Simulation summary

RPBE run on orthorhombic In2Ga2SeTe3 [Fmm2], (100) plane strained biaxially by +3% (remark: doubtful) finished: effective mass of electrons = 0.21 m0
SevenNet-0 (machine-learned potential) run on monoclinic WZr3Si2Ge2 [Pm] finished: bulk modulus B0 = 155 GPa